Q: What does rev-vdW-DF2 give for the reaction BH2I* → BH2* + I* on Mo(321) (remark: this method missed its lab check; no saddle was found on the path)?
A: The barrier along the proposed path, relative to the adsorbed reactant is 0.00 eV and the apparent barrier along the proposed path, referenced to the gas-phase reactant is -3.35 eV.

Task: estimate the r2SCAN+rVV10//rev-vdW-DF2 result for the reaction Ru(dmpd)* → Ru* + dmpd* on Ru(10-11) (dmpd: 2,4-dimethylpentadienyl) (remark: the same calculation in rev-vdW-DF2 missed its lab check; no saddle, as the path falls straight to the products).
Answer: barrier along the proposed path, relative to the adsorbed reactant 0.47 eV